Calculated properties

With r2SCAN, we obtain for PaPS in I4/mmm a shortest P–P bond length of 2.73 angstrom, a shortest Pa–P distance of 2.80 angstrom and a shortest Pa–S distance of 2.86 angstrom.
With r2SCAN, we obtain for Sc2TiPd3 in Cmmm, orthorhombic an electronic density of states at the Fermi level N(E_F) of 0.69 per eV per atom.